* RbAlS2 (space group C2/c, monoclinic): hybrid DFT (HSE06) calculated band gap 4.4 eV
* Ca2CuFeO3S (space group P4/nmm, tetragonal), (100) slab, film 3.7 angstroms in thickness: hybrid DFT (HSE06) (remark: doubtful: the run may have ended in a false, metastable or unconverged electronic or spin state) calculated band gap 0.0 eV
* Cs2PdH4 (space group P42/mnm), (100) surface, 12.2 Å film: hybrid DFT (HSE06) calculated band gap 4.0 eV
* ZnHfN2 (space group P3m1, trigonal), (11-20) slab, film 4.8 angstroms in thickness: hybrid DFT (HSE06) calculated band gap 2.7 eV
* MgZn2Se2Te (space group Imm2, orthorhombic), (100) slab, film 4.1 angstroms in thickness: HISS calculated band gap 3.9 eV
* Mg4PtCu (space group I422, tetragonal), (100) slab, film 9.6 angstroms in thickness: HSE12s calculated band gap 0.0 eV
* YNi2SiP (space group I4mm), (100) surface, 5.8 Å film: PBEsol+DMFT calculated band gap 0.0 eV
* YAsO (space group Imm2, orthorhombic): SG4 calculated band gap 0.0 eV